* CrAlSe₃ (Cmc2₁, no. 36): rVV10 formation enthalpy -0.66 eV/atom